Calculated properties

hybrid DFT (HSE06) predicts that WScMg2S6 (R3) has a formation energy per atom of -1.16 eV atom⁻¹.
DFT-PBEsol gives Mg2Cd3S5 (R3m) (at 2 GPa) an ε(0) of 8.0.